At the r2SCAN+SOC level, YPd3Ga4 (space group No. 123) shows a DOS within ~0.2 eV of EF of 0.459 states/eV per atom.